[GGA-PBEsol] rhombohedral Al4InAs4Sb (R3m, no. 160): calculated E_g^dir = 0.523 eV